Computed values

[MS0] In3GaTe2SeS (Cm): electron effective mass = 0.16 electron masses
[HSE] kesterite MnCu2GeS4: electron effective mass = 0.28 electron masses
[GGA-PBEsol] monoclinic Ga2CuLiSe2S2 (C2): electron effective mass = 0.16 electron masses
[MVS] chalcopyrite zinc silicon nitride: electron effective mass = 0.37 electron masses
[r²SCAN] rhombohedral Mg2SrP2O8 (R-3): electron effective mass = 0.44 electron masses
[WC] BeCN2 (I-4m2): electron effective mass = 0.74 electron masses
[r²SCAN] Cs3RbC4N4 (Fmm2): electron effective mass = 1.15 electron masses
[TASK] trigonal Bi4Cu2Mg2Ba3 (P-3m1): electron effective mass = 0.04 electron masses
[MS-B86bl] Cs2MgPbSe4 (I-42m) (remark: doubtful): electron effective mass = 1.73 electron masses
[r2SCAN+D3(BJ)] monoclinic ZnMgCa4O6 (C2/m): electron effective mass = 0.43 electron masses
[GGA-PBEsol] trigonal Al3InSc2N6 (P-3m1): electron effective mass = 0.45 electron masses
[DFT-LDA] tetragonal SnInAgS4 (I-4): electron effective mass = 0.14 electron masses
[HISS] tetragonal AlGaSc2N4 (P4mm) (remark: doubtful): electron effective mass = 0.32 electron masses
[GGA-PBEsol] monoclinic Mg2Ge2PBiAs2 (C2): electron effective mass = 0.05 electron masses
[r2SCAN+rVV10] orthorhombic scandium orthovanadate (Cmcm): electron effective mass = 1.14 electron masses
[GGA-PBEsol] trigonal Sn3Ti2C5 (P3m1): electron effective mass = 0.74 electron masses